At the PBE level, a neutral Si vacancy (site 2 of 2) in HfZrSi2O8 in I-4m2 (36-atom cell, from the pure elements) shows a ΔEf of 14.81 eV.

According to PET-MAD-S 1.6 (machine-learned potential), a neutral P-on-Ga antisite (next to 3 As and 1 P) in Ga3AlP2As2 in R3m (32-atom cell, from the pure elements) has a ΔEf of 2.30 eV.

According to SevenNet-l3i5 (machine-learned potential), a neutral missing O atom (v_O) (4-fold site) in SnSiO₄ in Cmmm, no. 65 (24 atoms per supercell, pure elements as reference) has a ΔEf of 3.20 eV.

At the r2SCAN+SOC level, a neutral H interstitial defect (Hᵢ) in Ga₃Sb₂As in Imm2, no. 44 (30 atoms per supercell, pure elements as reference) (remark: doubtful: it includes the strain energy of another functional's geometry) shows a ΔEf of 1.66 eV.

At the RPBE level, a neutral H interstitial defect (Hᵢ) in face-centered cubic ruthenium metal (27 atoms per supercell, pure elements as reference) (remark: doubtful: it includes the strain energy of another functional's geometry) shows a ΔEf of 0.42 eV.

According to PBEsol, neutral Pd on the Si site (Pd_Si) (site 2 of 2) in PdPtSi₂ in P2₁/m, no. 11 (biaxial ε∥ = -3%, (010) plane in the ordered lattice's basis, cell size 32 atoms, μi at pure-element values) has a ΔEf of 1.14 eV.

At the PBEsol level, a neutral missing Sn atom (v_Sn) (site 2 of 2) in SnSi₂ in P3m1, no. 156 (24-atom cell, Sn-rich growth conditions) (remark: doubtful) shows a ΔEf of 1.60 eV.

According to PBE+D3(BJ), a neutral missing C atom (v_C) (site 1 of 2) in 4H-carborundum (32-atom cell, C-rich growth conditions) has a ΔEf of 4.31 eV.

At the SevenNet-l3i5 (machine-learned potential) level, a neutral missing Cd atom (v_Cd) in Cd₂SrAs₂ in P3̄m1, no. 164 (biaxial ε∥ = +1.2%, (0001) plane in the ordered lattice's basis, cell size 30 atoms, μi at pure-element values) shows a ΔEf of 1.30 eV.

According to PBEsol, a neutral missing C atom (v_C) in Ti₂C (dititanium carbide) in Fd3̄m, no. 227 (24-atom cell, C-rich growth conditions) has a ΔEf of 3.07 eV.

According to PBEsol, a neutral missing Si atom (v_Si) (site 1 of 3) in GeSi₇ in R3, no. 146 (32-atom cell, Si-rich growth conditions) has a ΔEf of 1.47 eV.

According to LDA, a neutral H interstitial defect (Hᵢ) in IrAl in R3̄m, no. 166 (32-atom cell, Al-rich growth conditions) has a ΔEf of 0.45 eV.

According to PBEsol, a neutral Ar interstitial in Cd3SSeTe in P3m1 (24-atom cell, from the pure elements) has a ΔEf of 2.21 eV.

According to PBEsol, a neutral missing Se atom (v_Se) in Cd₂SeTe in P4̄m2, no. 115 (32 atoms per supercell, pure elements as reference) has a ΔEf of 2.75 eV.

According to PET-OMat-S (machine-learned potential), a neutral missing S atom (v_S) (next to 3 Cr and 1 Cu) in Cr₄AlCuS₈ in F4̄3m, no. 216 (28 atoms per supercell, pure elements as reference) has a ΔEf of 2.71 eV.

According to r2SCAN+D3(BJ), a neutral Mg vacancy (4-fold site) in MgSnO2 in P21/m (32-atom cell, from the pure elements) (remark: doubtful: it includes the strain energy of another functional's geometry) has a ΔEf of 6.81 eV.

According to MACE-MPA-0 (machine-learned potential), a neutral missing Ge atom (v_Ge) in ZnGeN₂ (zinc germanium dinitride) in R3̄m, no. 166 (28 atoms per supercell, pure elements as reference) has a ΔEf of 2.48 eV.

According to PBE, a neutral missing Zn atom (v_Zn) (next to 4 S) in Zn₂BeS₂Te in Imm2, no. 44 (30 atoms per supercell, pure elements as reference) has a ΔEf of 2.62 eV.

According to PBEsol, a neutral Hf vacancy (site 1 of 3) in Hf2TaNbC4 in C2/m (32-atom cell, from the pure elements) (remark: doubtful: it includes the strain energy of another functional's geometry) has a ΔEf of 7.19 eV.

At the PBEsol level, a neutral missing Cd atom (v_Cd) in ZnCdMgO₃ in Imm2, no. 44 (30 atoms per supercell, pure elements as reference) shows a ΔEf of 4.86 eV.

According to r2SCAN, a neutral Ni vacancy (next to 1 Au, 3 Cu, 6 Ni and 4 Sn) in Ni4AuCuSn2 in R-3m (32-atom cell, from the pure elements) has a ΔEf of -0.09 eV.

At the PBE level, a neutral missing Zn atom (v_Zn) in ZnSiO₃ (zinc metasilicate) in R32, no. 155 (40 atoms per supercell, pure elements as reference) (remark: doubtful: it includes the strain energy of another functional's geometry) shows a ΔEf of 4.12 eV.

According to MACE-MPA-0+D3(BJ) (machine-learned potential), a neutral missing Se atom (v_Se) (site 2 of 4) in MoW₃Se₈ in P6̄m2, no. 187 (36 atoms per supercell, pure elements as reference) has a ΔEf of 3.06 eV.

According to LDA, a neutral N interstitial defect (Nᵢ) in SnCu₃ in P6₃/mmc, no. 194 (24-atom cell, Cu-rich growth conditions) (remark: doubtful: it includes the strain energy of another functional's geometry) has a ΔEf of 1.74 eV.